DFT results

- WCuAl4 (Cmme), Fe atom occupying a Cu lattice site, 1 in 6: GGA-PBE density of electronic states g(E) within roughly 0.4 eV on either side of the Fermi level 0.397 states/eV per atom
- ZrPdNi2Si4 (Pm): GGA-PBEsol density of electronic states g(E) within roughly 0.4 eV on either side of the Fermi level 0.423 states/eV per atom